r2SCAN run on Rh3In2Se2 (R-3m) finished: mean Bader charge (Rh) = -0.28 e, mean Bader charge (In) = 0.83 e, mean Bader charge (Se) = -0.41 e
r2SCAN+rVV10 run on C14H10ClN3S2 (P21) finished: mean Bader charge (C) = 0.20 e, mean Bader charge (H) = 0.09 e, mean Bader charge (N) = -1.29 e, mean Bader charge (S) = 0.20 e, mean Bader charge (Cl) = -0.25 e
r2SCAN run on UAm2N4 (Pbam) finished: mean Bader charge (U) = 2.49 e, mean Bader charge (Am) = 1.75 e, mean Bader charge (N) = -1.50 e
r2SCAN run on Rb2RhTe3O12 (R-3m) finished: mean Bader charge (Rb) = 0.91 e, mean Bader charge (Rh) = 1.76 e, mean Bader charge (Te) = 3.46 e, mean Bader charge (O) = -1.16 e
r2SCAN run on Ti2NbAu (P4/mmm) finished: mean Bader charge (Ti) = 1.05 e, mean Bader charge (Nb) = -0.56 e, mean Bader charge (Au) = -1.54 e
r2SCAN run on Sc6RuRh5 (Cmmm) finished: mean Bader charge (Sc) = 1.56 e, mean Bader charge (Ru) = -1.55 e, mean Bader charge (Rh) = -1.56 e
r2SCAN run on Ca2Rh5ZnAs2 (P4/mbm) finished: mean Bader charge (Ca) = 1.35 e, mean Bader charge (Rh) = -0.51 e, mean Bader charge (Zn) = 0.23 e, mean Bader charge (As) = -0.19 e
r2SCAN+U run on NaCaFe2Si4O12 (P1) finished: mean Bader charge (Na) = 0.89 e, mean Bader charge (Ca) = 1.63 e, mean Bader charge (Fe) = 1.77 e, mean Bader charge (Si) = 3.32 e, mean Bader charge (O) = -1.61 e
r2SCAN run on LaAgAl (P-62m) finished: mean Bader charge (La) = 1.34 e, mean Bader charge (Ag) = -1.41 e, mean Bader charge (Al) = 0.07 e
r2SCAN run on BaCaMgIn (F-43m) finished: mean Bader charge (Ba) = 0.96 e, mean Bader charge (Ca) = 1.29 e, mean Bader charge (Mg) = -0.49 e, mean Bader charge (In) = -1.76 e
r2SCAN+rVV10 run on KGaSnS4 (P-1) finished: mean Bader charge (K) = 0.86 e, mean Bader charge (Ga) = 1.30 e, mean Bader charge (Sn) = 1.59 e, mean Bader charge (S) = -0.94 e
r2SCAN+rVV10 run on C4H6N8S2 (P21/c) finished: mean Bader charge (C) = 0.61 e, mean Bader charge (H) = 0.10 e, mean Bader charge (N) = -0.43 e, mean Bader charge (S) = 0.22 e
r2SCAN+U run on Ba2FeNbO6 (P-3m1) finished: mean Bader charge (Ba) = 1.60 e, mean Bader charge (Fe) = 1.91 e, mean Bader charge (Nb) = 2.81 e, mean Bader charge (O) = -1.32 e
r2SCAN run on Sc6Fe2Zn (Immm) finished: mean Bader charge (Sc) = 1.12 e, mean Bader charge (Fe) = -2.20 e, mean Bader charge (Zn) = -2.34 e
r2SCAN run on RhPdSn (Pnma) finished: mean Bader charge (Rh) = -0.49 e, mean Bader charge (Pd) = -0.32 e, mean Bader charge (Sn) = 0.81 e
r2SCAN run on La2FeCuN (P4/mmm) finished: mean Bader charge (La) = 1.37 e, mean Bader charge (Fe) = 0.07 e, mean Bader charge (Cu) = -1.16 e, mean Bader charge (N) = -1.66 e
r2SCAN run on YIrGa3 (P21/m) finished: mean Bader charge (Y) = 1.64 e, mean Bader charge (Ir) = -1.55 e, mean Bader charge (Ga) = -0.03 e
r2SCAN run on YMgB (Cmcm) finished: mean Bader charge (Y) = 1.42 e, mean Bader charge (Mg) = -0.28 e, mean Bader charge (B) = -1.13 e
r2SCAN run on Ag2Ta4O11 (R-3c) finished: mean Bader charge (Ag) = 0.74 e, mean Bader charge (Ta) = 3.07 e, mean Bader charge (O) = -1.25 e
r2SCAN+U run on BaSrCu2O4 (Amm2) finished: mean Bader charge (Ba) = 1.51 e, mean Bader charge (Sr) = 1.59 e, mean Bader charge (Cu) = 1.02 e, mean Bader charge (O) = -1.29 e
r2SCAN run on Li3LaY2Se6 (C2/m) finished: mean Bader charge (Li) = 0.91 e, mean Bader charge (La) = 1.84 e, mean Bader charge (Y) = 1.96 e, mean Bader charge (Se) = -1.42 e
r2SCAN run on ZnZr4N3 (P63/mmc) finished: mean Bader charge (Zn) = -1.11 e, mean Bader charge (Zr) = 1.76 e, mean Bader charge (N) = -1.97 e
r2SCAN run on Zr6CoRh5 (Immm) finished: mean Bader charge (Zr) = 1.54 e, mean Bader charge (Co) = -0.96 e, mean Bader charge (Rh) = -1.66 e
r2SCAN run on Na2RhP2 (P4/mbm) finished: mean Bader charge (Na) = 0.81 e, mean Bader charge (Rh) = -0.41 e, mean Bader charge (P) = -0.60 e
r2SCAN+rVV10 run on CsCuUS4 (P21/m) finished: mean Bader charge (Cs) = 0.81 e, mean Bader charge (Cu) = 0.52 e, mean Bader charge (U) = 2.14 e, mean Bader charge (S) = -0.87 e
r2SCAN+rVV10 run on CeEuAgTe3 (Cmcm) finished: mean Bader charge (Ag) = -0.03 e, mean Bader charge (Ce) = 1.67 e, mean Bader charge (Eu) = 1.44 e, mean Bader charge (Te) = -1.03 e
r2SCAN run on TlBrO4 (Pnma) finished: mean Bader charge (Tl) = 0.90 e, mean Bader charge (Br) = 2.78 e, mean Bader charge (O) = -0.92 e
r2SCAN run on Bi2O3(SeO4) (P1) finished: mean Bader charge (Bi) = 2.20 e, mean Bader charge (Se) = 2.94 e, mean Bader charge (O) = -1.05 e
r2SCAN run on Ag14Mn2Se9 (P-3) finished: mean Bader charge (Ag) = 0.31 e, mean Bader charge (Mn) = 1.09 e, mean Bader charge (Se) = -0.73 e
r2SCAN+rVV10 run on C7H7Br2N (P21/c) finished: mean Bader charge (C) = 0.14 e, mean Bader charge (H) = 0.09 e, mean Bader charge (N) = -1.29 e, mean Bader charge (Br) = -0.18 e
r2SCAN run on Sr2Ag2Al (Fdd2) finished: mean Bader charge (Sr) = 1.30 e, mean Bader charge (Ag) = -1.31 e, mean Bader charge (Al) = 0.01 e
r2SCAN+rVV10 run on Rb3KAu2Bi2 (Pm) finished: mean Bader charge (Rb) = 0.73 e, mean Bader charge (K) = 0.75 e, mean Bader charge (Au) = -0.70 e, mean Bader charge (Bi) = -0.76 e